DFT results

Formula & Symmetry & Theory & Result \\
\hline
ZrNbCGe & P-3m1 & PBEsol & cell volume per atom 15 Å^3/atom \\
Mg2EuAs2 & P-3m1 & PBEsol & cell volume per atom 23 Å^3/atom \\
TiNi$_2$Al & P4/mmm & HSE06 & DOS near E$_F$ (about ±0.2 eV) 0.558 states/eV per atom; mean magnitude of the group velocity on the Fermi surface 4.620 10⁵ m/s \\
Zr$_2$VCN & C2 & PBEsol & cell volume per atom 13 Å^3/atom \\